Computed values

According to TASK, near-interfacial O_i defect in an a-Al₂O₃/a-InGaZn₄O₇ stack (0.7 Å into the amorphous Al2O3 from interface 1, bonded to 1 Al + 3 Zn at charge +1, bonded to 1 Al + 1 Ga + 1 Zn at charge -2) (remark: one site in one model; shallow levels aren't counted) has a stable charge state q at EF = EV (amorphous InGaZn₄O₇) of -1 e and a stable charge state at the CBM of amorphous InGaZn₄O₇ of -2 e. At the RPBE//rev-vdW-DF2 level, SiHCl₃* dissociation into SiHCl₂* and Cl* on the Si-terminated (112) surface of tetragonal MoSi₂ with 6.5 preadsorbed Br atoms per nm² (1.24 nm² cell) (remark: not checked against measurements; the surface itself rearranges; the layer rearranges into a lower form than its reference; the layer rearranges into a higher form than its reference, and a lower one may exist; the layer has a lower arrangement that the search missed) shows an energy of reaction with all species adsorbed separately of 1.72 eV. According to r2SCAN, an added Ga atom in a-Al₃O₃N (charge +3, mean over cells' lowest sites) (remark: a learned potential made the glass) has an electrons lost by Ga according to Bader charge analysis of 1.86 e and a total spin moment M_tot of 0.0 μB. According to HSE06, Ga on Si's site next to interstitial Na in alpha-quartz SiO2 (space group P3221) (charge +1, spin 1/2, about C1 symmetry, nucleus: O with 1 Si at 1.60 Å and 1 Ga at 1.78 Å, 2.73 Å from the atom with the most spin) (remark: HSE06, which gave the structure, may spread the hole too far) has an isotropic hyperfine interaction with the oxygen-17 nucleus of -6.49 MHz, a ¹⁷O dipolar hyperfine coupling T (A∥ = a_iso + 2T) of -14.7 MHz, an e²qQ/h for ¹⁷O of -4.98 MHz, an EFG asymmetry parameter η of 0.33, a site spin magnetisation (Voronoi-cell integration) of 0.083 electrons and a s-orbital spin population in the atom's PAW sphere of 0.002 electrons. According to optB88-vdW//rev-vdW-DF2, Ir(C2H4)2Cp adsorbed on Ir(211) (remark: the same calculation in rev-vdW-DF2 missed its lab check; an adsorbate's ring lies on the surface, and has nearly left its metal; some starts fell apart, so it may be short-lived) has a formation energy (against Ir(C2H4)2Cp(g)) of -4.73 eV and a formation energy with Ir(s), CH₄(g) and H₂(g) as reference states of 6.02 eV. At the r²SCAN molecular dynamics level, the recoil ejection of AlF2 from the surface of fluorinated α-Al2O3(0001), with 15.3 bridging F per nm², then modified (O replaced by 2 F: 1.5 per nm²) (kick along the outward normal to the group AlF2 as a whole, which has 3 Al-F bonds to the surface and whose Al lies 1.10 Å below the highest atom, 1.37 nm² cell at 0 K, one trajectory after a recoil of 11.42 eV) shows a Δz(AlF₂, t = 94.11 fs) of 3.51 Å. According to r2SCAN, an O atom (bonded to 1 In, 1 Ga and 2 Zn; 3.60 Å from the defect) at two interstitial H from a split H2 (charge 0; as one H on metal and a hydroxyl; the metals nearest to either H are Zn at 1.6 Å, Ga at 2.4 Å, Zn at 2.5 Å, Ga at 2.6 Å and Zn at 2.7 Å) in amorphous InGaZnO4 of low density (5.53 g/cm³) (remark: not checked against measurements; a learned potential made the glass; with the core hole its sign may differ) has an initial-state ΔBE(O 1s) vs. the O mean in the defect-free film of -0.65 eV and an initial-state contribution to the O 1s binding energy shift, referenced to the same atom with no defect present of -0.07 eV. At the r²SCAN molecular dynamics level, the recoil ejection of Hf from the surface of reconstructed m-HfO₂(001) with S_O substitutions at 11.4 nm⁻², introduced after reconstruction of the bare surface (kick along the outward normal to the Hf atom, which has 2 Hf-O and 5 Hf-S bonds to the surface and lies 1.36 Å below the highest atom, 1.06 nm² cell at 0 K, one trajectory after a recoil of 21.3 eV, the departing fragment being the kicked atoms with any ligands that hung on them, less any that have broken away) shows a spin moment integrated in the departing fragment's atomic spheres at 89.97 fs of 0.00 μB, a spin moment integrated in the departing fragment's atomic spheres at 108.99 fs of 0.00 μB, a spin moment integrated in the departing fragment's atomic spheres at 129.56 fs of 0.00 μB, a spin moment integrated in the departing fragment's atomic spheres at 161.64 fs of 0.00 μB, a spin moment integrated in the departing fragment's atomic spheres at 260.75 fs of 0.00 μB and a spin moment integrated in the departing fragment's atomic spheres at 319.02 fs of 0.00 μB.